Computed values

| crystal | symmetry | case | functional | remark | result |
|---|---|---|---|---|---|
| hexagonal Ru | P6_3/mmc, No. 194 | palladium on the ruthenium sublattice at the γus configuration for (0001) slip by 1/3[1-100] | r2SCAN | - | Bader charge of Pd (on the site nearest the fault plane) -0.29 e; distance from Pd to its nearest atom (on the site nearest the fault plane) 2.667 Å; Bader charge of Pd (far from the fault) -0.28 e; distance from Pd to its nearest atom (far from the fault) 2.675 Å; relaxation volume (far from the fault) 1.1 Å³ |
| bare Ru(0001) versus amorphous SiO2 with 4.1 Si-CH3 per nm² | - | initial uptake of RuO4 with no inhibitor, precursor gas at 10 Pa | transition-state theory on r²SCAN+rVV10 (no better than guessing on published processes) | this method missed its lab check on sticking probabilities; first steps on ideal surfaces, not a film's selectivity; one patch of a glass that a learned potential made; the slab may have a lower form; this approach missed its lab check on selectivity; uptake on Ru(0001) may be too high; uptake on methylated SiO2 may be too low | log10 of the uptake rate on Ru(0001) over that on methylated SiO2 (150 °C) 13.6; log10 of the uptake rate on Ru(0001) over that on methylated SiO2 (250 °C) 11.7; log10 of the uptake rate on Ru(0001) over that on methylated SiO2 (350 °C) 10.4 |
| OH-terminated amorphous SiO2 (4.1 OH nm⁻²) | - | etch step (*O)3SiCl + HCl(g) → (*O)2SiCl2 + *OH (HCl breaking the Si-O back bond), at the Si atom initially coordinated to three O at 1.61, 1.62 and 1.64 Å and one Cl at 2.04 Å, breaking the 1.64 Å bond, 1.45 nm² supercell | HSE06-D3(BJ)//r²SCAN+rVV10 with a ωB97M-V cluster correction | not checked against measurements; one patch of a glass that a learned potential made; one site of one small amorphous model; the reference surface relaxed to a lower form; the surface is metastable, as it has a lower form | adsorption energy before reaction (negative if bound) -0.45 eV; reaction energy (from the separated reactants to the product) -0.58 eV |
| the reaction HCHO* → HCO* + H* on Pt(111) | - | - | harmonic transition-state theory on r²SCAN+rVV10//rev-vdW-DF2 | the same calculation in rev-vdW-DF2 missed its lab check on barriers | log10 of the forward rate constant in s⁻¹ (200 °C) 11.8; log10 of the forward rate constant in s⁻¹ (300 °C) 12.0; log10 of the forward rate constant in s⁻¹ (400 °C) 12.2; log10 of the backward rate constant in s⁻¹ (300 °C, per site at unit coverages) 3.0; log10 of the reaction probability per collision from the gas (300 °C) 0.0 |
| the reaction CH3CHCH* → CH2CHCH* + H* on N/Ti-terminated TiN(100) | - | - | harmonic transition-state theory on rev-vdW-DF2 | this method missed its lab check on barriers | log10 of the forward rate constant in s⁻¹ (200 °C) -0.8; log10 of the forward rate constant in s⁻¹ (300 °C) 1.4; log10 of the forward rate constant in s⁻¹ (400 °C) 3.0; log10 of the backward rate constant in s⁻¹ (300 °C, per site at unit coverages) 9.4 |
| rhombohedral ZnInGaO4 | R3m, No. 160 | Sb_Zn, orientationally averaged, ordered configuration, +1 charge state, without scattering by free carriers | r²SCAN + T-matrix and Boltzmann transport | this method missed its lab check on dopants that give free carriers; the defect's scattering is probably a little low; the real, disordered material conducts heat much less well | threshold defect concentration (lowering the lattice thermal conductivity at 300 K by 10%) 3.6e+18 cm⁻³; threshold defect concentration (lowering the lattice thermal conductivity at 300 K by 50%) 1e+20 cm⁻³ |
| the reaction SiH4* + F* → SiH3* + HF* on Mo(110) precovered with 10.7 F per nm² | - | 1.12 nm² cell | optB88-vdW//rev-vdW-DF2 | the same calculation in rev-vdW-DF2 missed its lab check on clean surfaces' barriers; the layer rearranges into a higher form than its reference, and a lower one may exist; an adsorbed state may be short-lived; it may split as it lands; the layer has a lower arrangement that the search missed; the barrier may be too high, as the path starts above the reactants' lowest state; only an estimate, as no saddle converged | activation barrier from the separately adsorbed reactants 1.62 eV |
| a-Si3N4 slab terminated by NH2 (4.3 nm⁻²) and NH (4.3 nm⁻²) | - | reaction NH2* + EtOH → OEt* + NH3 (EtOH = ethanol), in-plane cell area 1.16 nm² | HSE06-D3(BJ)//r²SCAN+rVV10 | r2SCAN+rVV10 missed its lab check on barriers; its edge-sharing tetrahedra may be unusually reactive; one patch of a glass that a learned potential made; the slab has a lower form | activation barrier (from the adsorbed state) 1.69 eV; transition-state energy (relative to the separated reactants) 0.81 eV |
| gas-phase dissociation B(CH2tBu)Cl2 → B(CH2tBu)Cl + Cl | - | - | r²SCAN-D4//ωB97X-D3(BJ) | not checked against measurements | bond dissociation energy at 0 K 4.99 eV |
| reaction InH2(NH2)(g) + e⁻ → InH(NH2)⁺(g) + H(g) + 2e⁻ | - | - | PBE0-D3(BJ)//ωB97X-D3(BJ) | not checked against measurements; a structure keeps a stray imaginary mode | thermochemical threshold energy at 0 K 9.56 eV |
| polar orthorhombic (space group No. 29) ZrO2 with Sn on 6.25% of cation sites and uncompensated V_O on 1.56% of the O sublattice | - | zero stress, single Zr30Sn2O63 SQS, single domain, axis 1 ∥ long axis, axis 3 ∥ P (fluorite reference) | r²SCAN+rVV10 | not checked against measurements | elastic constant C11 336 GPa; elastic constant C22 359 GPa; elastic constant C33 356 GPa; elastic constant C23 116 GPa; elastic constant C13 91 GPa; elastic constant C12 125 GPa |
| adlayer of acac on Ni-terminated δ-Ni2Si(100) (axes b < a < c) | - | 1.05 nm² cell, acac: acetylacetonate | r²SCAN+rVV10//rev-vdW-DF2 | not checked against measurements | mean formation energy per adsorbate (1.0 per nm², against CH4(g), H2O(g) and H2(g)) 4.49 eV; mean formation energy per adsorbate (1.9 per nm², against CH4(g), H2O(g) and H2(g)) 4.40 eV; mean formation energy per adsorbate (2.9 per nm², against CH4(g), H2O(g) and H2(g)) 4.74 eV; mean formation energy per adsorbate (3.8 per nm², against CH4(g), H2O(g) and H2(g)) 4.95 eV |